Calculated properties

compound & space group & case & functional & remark & result \\
\hline
low-cristobalite SiO2 (101) facet terminated by single silanols at 4.9/nm² & - & C atom (in C5H14OSbSeSi; bonded to 3 H and Si; one of 3 alike) of the adsorbed product of the step O-Sb(OEt)2* + Se(SiMe3)2 → O-Sb(OEt)(Se(SiMe3))* + SiMe3(OEt) (earlier: Sb(OEt)3 binds at O-H and loses OEt as EtOH), coverage 0.61 × 10¹⁴ cm⁻² & r2SCAN ΔSCF on r2SCAN+rVV10 geometries & not checked against measurements; the product may have lower forms; less sure, as electrons probably drifted into a level that the hole pulls down & core-level C 1s binding-energy shift (relative to C bonded to 3 H and Si in gaseous Se(SiMe3)2) 0.02 eV; final-state (screening) part of the C 1s shift (relative to C bonded to 3 H and Si in gaseous Se(SiMe3)2) -0.48 eV \\
beta-Ga2O3 & - & point defect Au_{Ga}, charge -1, spin 1/2, on the Ga site with 6 O at a mean 2.00 Å, about C1 symmetry, nucleus: O with 2 Ga at 1.81 to 1.91 Å and 1 Au at 2.15 Å, 2.15 Å from the atom with the most spin & DD-PBE0 on HSE06 geometries & - & isotropic ¹⁷O hyperfine constant A_iso -66.9 MHz; anisotropic part b of the ¹⁷O hyperfine interaction (A∥ = a_iso + 2b) -21.2 MHz; C_Q(¹⁷O) 5.35 MHz; ∫(ρ↑ − ρ↓) dV over the atom's Voronoi cell 0.123 electrons \\
zircon-type HfSiO4 & - & point defect Mn_{Hf}, total magnetic moment 5 μB for q = +2 and 4 μB for q = +1 & r2SCAN meta-GGA & the spin is unsure; one vibration describes it poorly; one charge would lose its carrier to a band; from an extrapolated curve; such values missed their lab check & Huang–Rhys S of the final charge state +2 after a vertical transition at the geometry of charge state +1 30 \\
thermal ALD of Mo2N on Mo/N-terminated β-Mo2N(001) from MoF6, then (CH3)3CNH2 & - & doses: 10 Pa for 2 s then 100 Pa for 10 s, with 5 s purges & a mean-field microkinetic model on optB88-vdW//rev-vdW-DF2 (worse than guessing on published processes) & this model missed its lab check; the model lacks some of a nitride's states, so a lack of growth may be false; no growth of Mo2N, with solid MoF3 favoured; that may be false, as this functional puts deposition too far uphill & net Mo growth per cycle at 400 °C 0.00 atoms/nm²; net N growth per cycle at 400 °C 0.00 atoms/nm² \\
pristine Mo(110) & - & Hf atom (bonded to 4 N) of intact adsorbed Hf(NEt2)4, coverage 0.65 × 10¹⁴ cm⁻² & r2SCAN ΔSCF on r2SCAN+rVV10 geometries & its lab check passed, but had no case like this; its calibration, in a metal, may not carry over; less sure for a transition metal in a compound & Hf 4f7/2 core-level binding energy relative to E_F (calibrated against one experimental peak) 15.50 eV \\
gas-phase dissociation Nb(tBu)Cl4⁺ (in loosely held pieces) → Nb(tBu)Cl3⁺ + Cl & - & - & ωB97M-V//ωB97X-D3(BJ) & not checked against measurements & 0 K dissociation energy 2.61 eV \\
beta-Si3N4 & P63/m & Ti on Si's site next to a vacancy of N, on the N site with 3 Si neighbours at a mean 1.74 Å, net spin 1 μB at charge -2 and 2 μB at charge -3 & HSE06 hybrid DFT & the spin is unsure & mass-weighted displacement ΔQ between charge states -2 and -3 1.25 amu^½ Å; ΔR_max between charge states -2 and -3 0.12 Å \\
shorted Ni(001)/t-Hf0.5Zr0.5O2(100) (P42/nmc)/Ni(001) capacitor & - & 8 cation planes thick, ordered alloy, clamped to the polar phase's lattice, pseudocubic indices, fourfold axis in the plane along the polar phase's long axis, fcc Ni strained to fit the film, abrupt single-domain model & PBEsol with a finer k-mesh on r2SCAN+rVV10 geometries & not checked against measurements & energy difference ΔE with respect to the equivalent polar-film capacitor 80 meV per formula unit \\
MoBr4 on Si-terminated Mo3Si(110) with 5.9 I atoms per nm² preadsorbed & - & lateral cell area: 1.35 nm² & optB88-vdW//rev-vdW-DF2 & the same calculation in rev-vdW-DF2 missed its lab check on clean surfaces; an adsorbed state may be short-lived; it may split as it lands; it binds differently on the clean surface & adsorption energy penalty vs. the clean surface (positive = weaker binding) 2.96 eV \\
chd adsorbed on Ir(111) precovered with 1.9 hfac per nm² & - & 1.61 nm² cell, chd: 1,3-cyclohexadiene, hfac: hexafluoroacetylacetonate & rev-vdW-DF2 & - & shortest adsorbate-to-substrate C–Ir bond distance 2.15 Å; longest C–C bond in the adsorbed species 1.52 Å \\
anatase TiO2 & - & point defect Ni_{Ti}, total magnetic moment 1 μB for q = +1 and 0 μB for q = 0 & HISS & the same atoms are lower as another defect; a lower electronic state was found; such barriers missed their lab check, and real ones can be far lower & classical barrier for electron capture at charge state +1 (configuration-coordinate diagram) 0.63 eV; ΔE_b for e⁻ capture (Marcus), initial charge state +1 0.43 eV \\
monoclinic HfO2 & - & (v_{O} + v_{O}) complex, at O sites with 4 Hf neighbors (average 2.20 Å) and 3 Hf neighbors (average 2.08 Å), spin moment 0 μB in the +2 charge state and 1 μB in the +1 charge state, with the +2 charge state in a metastable structure & DD-r2SCAN & the pair isn't bound at some charges; the host also self-traps holes; such values missed their lab check & emission FWHM at 0 K for hole capture in charge state +1 0.45 eV \\
the reaction SiHCl3* → SiHCl2* + Cl* on Si-terminated NbSi2(10-12) precovered with 11.7 F per nm² & - & 1.53 nm² cell & optB88-vdW//rev-vdW-DF2 & the same calculation in rev-vdW-DF2 missed its lab check on clean surfaces' barriers; the surface itself rearranges; the layer rearranges into a lower form than its reference; the layer has a lower arrangement that the search missed; the barrier may be too high, as the path starts above the reactants' lowest state; counts from the reactant's rearranged layer; the top may be too high, as its layer is in a higher form than the reactant's; may include a further rebuilding of the surface & activation energy from the adsorbed reactant 1.55 eV \\
bare (110) surface of RuO2 & - & ordered monolayer of the sulfonic acid C4H10O3S (R-SO3H → RSO3* + H*, R = butyl, H* on a surface anion), 1-molecule cell, 2.55 molecules/nm² & rev-vdW-DF2 & this kind of calculation missed its lab check; r2SCAN+rVV10's magnetism here may be an artefact; such changes were mostly too negative; without spin, though the layer may be magnetic & overlayer-induced change in work function ΔW -0.28 eV \\
θ-Al2O3 & - & (Hf_{Al} + v_{Al}) complex, charge +1, spin 3/2, on the Al site with 4 O at a mean 1.77 Å and the Al site with 4 O at a mean 1.77 Å, about Cs symmetry, nucleus: Al with 4 O at 1.74 to 1.80 Å, 1.8 Å from the atom with the most spin, mean of 2 alike & r2SCAN on HSE06 geometries & the ground state is unsure; the isotropic part lacks core polarization & ²⁷Al isotropic hyperfine coupling constant -9.09 MHz; b(²⁷Al) = (A_∥ − A_iso)/2 0.36 MHz \\
InGaZnO4 (amorphous, surface OH: 6.9 nm⁻²) & - & band of the Si-H stretch of SiH2 bonded to N and O (the lower in wavenumber of 2 such; one mode per cell) at the reacting site before the step O-SiH2(NEt2)* + H2O → O-SiH2(OH)* + HNEt2 (earlier: SiH2(NEt2)2 binds at O-H and loses NEt2 as HNEt2), A_cell = 1.2 nm² & DFT (PBEsol) & not checked against measurements; one small patch, and a learned potential made the glass; rough, from few k-points & in-plane infrared intensity I_x + I_y per cell 19 km/mol \\